First-principles data

crystal; space group; functional; remark; m_e* [m₀]
cubic PdZrSr2O6; Fm-3m; mBEEF; doubtful; 0.38
tetragonal YGe2NbO8; I-4m2; r2SCAN; -; 2.25
orthorhombic Zn3BaO4; Cmmm; r2SCAN; -; 0.35
monoclinic ScCsTe2; C2/c; HSE06; -; 1.45
tetragonal CdBeGeO4; I-4; HSE06; -; 0.35
trigonal CuLaMgP2; P3m1; PBEsol; -; 0.47
trigonal Be2SrP2; P-3m1; PBEsol; doubtful; 0.41
Pb2HfO4; P42/mbc; PBEsol; -; 0.50
trigonal BeSrAsH; P3m1; HLE16; -; 0.64
Pb2AlTaO6; Fm-3m; LDA; -; 0.26
cubic Li4HF3; Pm-3m; r2SCAN; -; 1.23
MgSc2ZrN4; I-42m; r2SCAN; -; 1.53
trigonal KScTe2; P-3m1; PBEsol; -; 0.68
tetragonal Zn4CdSSe4; I-4m2; LDA; -; 0.08
tetragonal GaHg2AgSe4; I-42m; TASK; -; 0.06
cubic Cs2PoCl6; Fm-3m; PBEsol; -; 0.63
Na2YGaS4; I-4; r2SCAN; -; 0.77
KIF6; R-3; PBEsol; doubtful; 2.84
KLu2TaO6; C2/m; r2SCAN+D3(BJ); -; 1.37
orthorhombic CdBa3O4; Cmmm; LDA (VWN); -; 0.31
trigonal Ag3CoC6P6; P-31m; r2SCAN; -; 1.94
tetragonal GaKS2; I4/mcm; MS-PBEl; doubtful; 0.46
Sr4Mg2BiAsSb2; Pm; PBEsol; -; 0.35
rhombohedral MgCaSe2; R-3m; r2SCAN; -; 0.43